Calculations on RhPdCu2ZnAl3 (space group P4mm) with DFT-r2SCAN yield a total magnetic moment per atom of 0.02 μB/atom.

With r2SCAN+U, we obtain for the (110) surface plane of orthorhombic MoO2 (molybdenum dioxide) (space group Pbcn) a VBM depth below vacuum of 4.81 eV.

Calculations on hexagonal CsAcS2 (space group P6_3/mmc) with DFT-r2SCAN yield an average volume per atom of 35.2 A^3/atom.

Calculations on hexagonal BaSr2CuSbTe2 (space group P6_3/mmc) with r2SCAN+rVV10 yield a ρ of 5.35 g/cc, a ΔE vs. competing phases of 29 meV per atom and a cohesive energy of the solid of 4.09 eV per atom.

Calculations on tetragonal Mg3Al2P4 (space group P-42m) with DFT-HSE06 yield a theoretical Eg^dir of 1.62 eV.

With r2SCAN+rVV10, we obtain for the (120) surface of HfGe7Se16 (space group P-4) a specific surface energy of 0.57 J m⁻².

Calculations on the (001) surface plane of orthorhombic NiPSe (space group Pbca) with DFT-r2SCAN yield a r²SCAN adsorption energy of COOH of -0.45 eV, a r²SCAN adsorption energy of HCOO of -0.73 eV and an adsorption energy of COOH relative to that of HCOO at the r²SCAN level of 0.28 eV.

Calculations on the (10-10) surface of AcI3 (space group P-6) (another cut) with r2SCAN+rVV10 yield a specific surface energy of 0.16 J m⁻².

Calculations on monoclinic Cs2NdScS4 (space group P2/c) with DFT-HSE06 (remark: 4f levels left out) yield a theoretical Eg^dir of 2.78 eV and a theoretical Eg^SOC of 2.75 eV.

Calculations on SrAg3Ru4O12 (space group C2/m) with DFT-r2SCAN yield a bulk modulus B of 104 GPa.

With DFT-r2SCAN, we obtain for Pd8S (space group R-3m) (remark: the magnetic order is undecided) a site magnetic moment (max.) of 0.29 μB, a volume magnetization μ0M of 0.10 T, a magnitude of the spin polarization at the Fermi level of 17 % and an energy gain of the FM state over the most stable alternative spin configuration of 2 meV per magnetic atom.

With r2SCAN+rVV10, we obtain for the (11-20) surface plane of trigonal W2Te3Se (space group P3m1) a specific surface energy of 1.22 J m⁻².

With DFT-r2SCAN, we obtain for a He interstitial (He(i)) in V4AlC3 MAX phase (space group P6_3/mmc) an E_bind (single He interstitial) of -4.14 eV, a relaxation volume of one He interstitial of 6.1 Å³ and a He-induced change in net cell magnetic moment (one atom added) of 0.00 μB.

With DFT-PBEsol, we obtain for a dilute As impurity in monoclinic WSi2 (tungsten disilicide) (space group C2/m) a solution energy of As of 0.88 eV, a ΔH_sol(As) at saturation of 0.93 eV, a lattice volume change per dissolved arsenic atom of 3.2 Å³ and an excess of the dissolution enthalpy at saturation over its element-referenced value of 0.05 eV.

With DFT-r2SCAN, we obtain for claudetite II (arsenic trioxide) a rigidity modulus of 11 GPa and a Young's modulus of 27 GPa. Experiment gives As2O3 (amorphous) a shear modulus of 4.5 GPa and a Young's modulus of 11.9 GPa.

Calculations on orthorhombic PbSe (lead selenide) (space group Cmcm) with DFT-HSE06 yield a theoretical bandgap of 1.19 eV. When PbSe (phase not stated) is measured, the band gap is 0.27 eV (300 K, direct, at L point).

With DFT-r2SCAN, we obtain for the (100) surface plane of orthorhombic TlReO3 (space group Cmcm) a specific surface energy of 0.06 J m⁻².

With RPBE, we obtain for rhombohedral Mg2Ni3Cu (space group R-3m) (compare: elements) a RPBE equilibrium volume of 14.00 A^3/atom and a ΔEf (RPBE) of -0.181 eV per atom.

Calculations on tetragonal TaGa2Al (space group I-4m2) with DFT-HSE06 yield a theoretical bandgap of 0.00 eV.

Calculations on monoclinic Si3O6S (space group P2_1) with the study of doping limits (r2SCAN, against HSE06's band edges) yield a p-type Fermi-level pinning energy above the valence-band maximum of -0.69 eV.

With DFT-r2SCAN, we obtain for AlF3 (space group P-1) a ρ of 3.10 g/cc and a cohesive energy of the solid of 5.36 eV per atom. Experimentally, AlF3 (R-3c) has a cohesive energy of 2067.5 kJ/mol (298 K, standard enthalpy of atomisation). Experimentally, AlF3 (trigonal, R-3c) has a density of 3.1 g/cm³.

Calculations on NaScTe2 (space group R-3m) with r2SCAN+rVV10 yield an E_f of -1.41 eV per atom.

With DFT-HSE06, we obtain for monoclinic GeS2 (germanium disulfide) (space group Pm) a theoretical Eg^dir of 0.73 eV.

With r2SCAN+U, we obtain for triclinic Ni2Si4O11 (space group P1) a total magnetic moment per atom of 0.24 μB/atom.